Simulation summary

According to RPBE//rev-vdW-DF2, the surface step RhH(PF<sub>3</sub>)<sub>2</sub>* + H* → Rh(PF<sub>3</sub>)<sub>2</sub>* + H<sub>2</sub>* on the Al/Rh-terminated (110) face of RhAl (remark: only an estimate, as no saddle converged) has an activation barrier from the separately adsorbed reactants of 0.30 eV.
According to rev-vdW-DF2, the reaction Rh(acac)(CO)2* + O* → Rh(acac)(CO)* + CO2* on Rh(211) precovered with 7.9 O per nm² (1.78 nm² cell, acac: acetylacetonate) (remark: this method missed its lab check on clean surfaces' barriers; the surface itself rearranges; the layer rearranges into a higher form than its reference, and a lower one may exist; the barrier may be too high, as the path starts above the reactants' lowest state; the barrier may be too low, as DFT didn't follow the whole path; DFT didn't follow the whole path) has an activation barrier from the separately adsorbed reactants of 2.24 eV.
At the optB88-vdW//rev-vdW-DF2 level, the reaction Ir(CH<sub>2</sub>CHCH<sub>2</sub>)<sub>2</sub>* + O* → Ir(CH<sub>2</sub>CHCH<sub>2</sub>)(CH<sub>2</sub>CHCH)* + OH* on the Ir(100) surface (remark: the same calculation in rev-vdW-DF2 missed its lab check) shows an activation barrier from the separately adsorbed reactants of 0.94 eV.
According to r2SCAN+rVV10//rev-vdW-DF2, Si<sub>3</sub>H<sub>8</sub>* + F* → SiH<sub>3</sub>SiH<sub>2</sub>SiH<sub>2</sub>* + HF* on Si-terminated tetragonal WSi<sub>2</sub>(112) at a precoverage of 14.5 F/nm² (1.24 nm² of surface per periodic cell) (remark: the same calculation in rev-vdW-DF2 missed its lab check on clean surfaces' barriers; the surface itself rearranges; the layer rearranges into a lower form than its reference; the layer has a lower arrangement that the search missed; may include a further rebuilding of the surface) has an activation barrier from the separately adsorbed reactants of 2.00 eV.
At the rev-vdW-DF2 level, Al(CH<sub>3</sub>)<sub>2</sub>ClI* + Cu* → Al(CH<sub>3</sub>)ClI* + Cu(CH<sub>3</sub>)* on θ-CuAl<sub>2</sub>(101) with mixed Al/Cu termination (remark: this method missed its lab check) shows an activation barrier from the separately adsorbed reactants of 1.22 eV.
According to rev-vdW-DF2, the surface reaction MoCl<sub>4</sub>(ads) + Si(ads) → MoCl<sub>3</sub>(ads) + SiCl(ads) on Mo(321) bearing 5.4 preadsorbed Si per nm² (1.11 nm² of surface per periodic cell) (remark: this method missed its lab check on clean surfaces' barriers; it may split as it lands) has an activation barrier from the separately adsorbed reactants of 0.38 eV.
At the rev-vdW-DF2 level, the reaction MoH2Cp2* + H* → MoH2(Cp)* + CpH* on Si-terminated Mo5Si3(110) (remark: this method missed its lab check; the path may rise further; only an estimate, as no saddle converged) shows an activation barrier from the separately adsorbed reactants of 1.45 eV.
At the rev-vdW-DF2 level, the reaction N<sub>2</sub>H<sub>4</sub>* + F* → NH<sub>2</sub>NH* + HF* on the Pt(111) surface (remark: this method missed its lab check; a lower minimum lies just before the saddle; the top lies below the separated reactants or products) shows an activation barrier from the separately adsorbed reactants of -0.50 eV.